Calculated properties

MgZnPN3 [Cm], 1 + 1 superlattice; HSE06; harmonic mean of the directional hole effective masses: 0.954 m₀
Ag$_2$SiTeSe$_2$ [Cmc2$_1$, no. 36]; LAK (remark: doubtful); harmonic mean of the directional hole effective masses: 0.633 m₀
SnSeS [Pc], 2 + 2 superlattice; r2SCAN; harmonic mean of the directional hole effective masses: 0.678 m₀
HfZrO$_4$ [P2$_1$, no. 4], superlattice period 4 + 4; PBEsol (remark: doubtful); harmonic mean of the directional hole effective masses: 3.121 m₀
cubic perovskite YAlO3 [Pm-3m]; PBEsol; harmonic mean of the directional hole effective masses: 0.727 m₀; G$_{VRH}$: 148.2 GPa; Hill Young's modulus E$_H$: 362.0 GPa; second-order elastic constant C$_{11}$: 404.7 GPa; second-order elastic constant C$_{12}$: 121.9 GPa; second-order elastic constant C$_{44}$: 153.0 GPa
Sr$_2$MgZnP$_2$F$_2$ [P2$_1$/m, no. 11], superlattice period 2 + 2; r2SCAN (remark: doubtful); harmonic mean of the directional hole effective masses: 0.526 m₀
Ga$_2$AlInPAs$_3$ [Pm, no. 6], superlattice period 3 + 3; r2SCAN; harmonic mean of the directional hole effective masses: 0.196 m₀
MgGeAs$_2$ [I$\bar{4}$2d, no. 122]; GLLB-SC; harmonic mean of the directional hole effective masses: 0.215 m₀